First-principles data

BiInS2 [R-3m], (10-17) surface; r2SCAN; surface energy 0.20 J/m2
AlAg2BS4 [#82], (101) facet; r2SCAN; surface energy 0.37 J/m2
Zr2AsTe2 [R-3m], (0001) surface; r2SCAN+D4; surface energy 0.14 J/m2
Zn2IrCa3 [#62], (101) facet; r2SCAN; surface energy 0.53 J/m2
Nd2SrSe4 [#122], (100) facet; r2SCAN+rVV10; surface energy 0.82 J/m2
Rh2TaMg [#123], (103) facet; r2SCAN; surface energy 1.71 J/m2
Rh3LuC [#221], (211) facet; r2SCAN+rVV10; surface energy 2.48 J/m2
Cu3SiO4 [#121], (111) facet; r2SCAN+U+rVV10 (remark: perhaps lowered by a distortion); surface energy 0.90 J/m2
Ga3SbTe3 [#8], (310) facet; r2SCAN+rVV10; surface energy 0.53 J/m2
HfMoC2 [R3m], (02-21) surface; r2SCAN; surface energy 2.94 J/m2
Hf2Si [#140], (312) facet; r2SCAN; surface energy 2.34 J/m2
Hf7Ca2O16 [#148], (11-23) facet; r2SCAN; surface energy 1.08 J/m2
ZrTa5C5 [Cm], (131) surface; r2SCAN; surface energy 2.01 J/m2
NiGa7B8F32 [#1], (1-20) facet; r2SCAN (remark: perhaps lowered by a distortion); surface energy 0.13 J/m2
L12 Ni3Ge, (211) facet, without spin polarization; PBEsol; surface energy 2.30 J/m2
Ti5AuN4 [#194], (10-13) facet; r2SCAN; surface energy 2.09 J/m2
In2Pt5 [#66], (120) facet; r2SCAN; surface energy 1.30 J/m2
Sb4Te5S [#8], (20-1) facet; r2SCAN+rVV10; surface energy 0.32 J/m2
Au2Cd3 [P-3m1], (10-10) surface; r2SCAN; surface energy 0.78 J/m2
Cu9Mg2La [#194], (10-12) facet; r2SCAN; surface energy 1.40 J/m2
AlZr2Ge [#38], (100) facet; r2SCAN; surface energy 1.87 J/m2
ReY3C3 [#63], (010) facet; r2SCAN; surface energy 1.29 J/m2
Ti12ZnPb7O32 [#8], (11-1) facet; r2SCAN+rVV10; surface energy 0.86 J/m2
In3SbSe2 [#139], (110) facet; r2SCAN+rVV10; surface energy 0.42 J/m2